DFT results

monoclinic intermetallic La2Pd6Cu (space group C2/m, No. 12) by r2SCAN -> elastic constant (C11) 170 GPa, elastic constant (C12) 99.0 GPa, elastic constant (C13) 89.5 GPa, elastic constant (C22) 178 GPa, elastic constant (C23) 99.2 GPa, elastic constant (C33) 144 GPa
orthorhombic zirconium carbide Zr3C (space group Immm, No. 71) by r2SCAN -> plasma frequency 3.56 eV, rms Fermi velocity 3.47 ×10⁵ m/s, resistivity times mean free path 14.6 ×10⁻¹⁶ Ω m², lowest plasma frequency 3.11 eV, highest plasma frequency 4.23 eV, resistivity times mean free path along best axis 11.2 ×10⁻¹⁶ Ω m²
tetragonal Ba2OF2 (space group P42/mcm, No. 132) by HSE06 -> computed band gap 3.6 eV
trigonal thallium iridium fluoride Tl2IrF6 (space group P-3m1, No. 164) by r2SCAN -> electrons per atom (filled shells, F 2p) 5.5, band centre from the valence band top (filled shells, F 2p) -4.50 eV
monoclinic intermetallic Ca4Mg3Cu2 (space group C2/m, No. 12) by r2SCAN -> shear modulus 14.9 GPa, Young's modulus 38.1 GPa, Poisson ratio 0.28, density 2.37 g/cm³, hydrostatic bulk modulus 28.6 GPa, universal anisotropy index 1.2
tetragonal intermetallic FeAgAl2 (space group P4/mmm, No. 123) by r2SCAN -> log moment slope with log volume 2.05, hydrostatic bulk modulus 117 GPa
L12 AlHf3 by r2SCAN -> wavelength (dip in reflectance) 670 nm, reflectance (dip in reflectance) 55 %
hexagonal intermetallic Tm2Zn17 (space group P63/mmc, No. 194) by r2SCAN -> mean Bader charge (Tm) 1.56 e, mean Bader charge (Zn) -0.18 e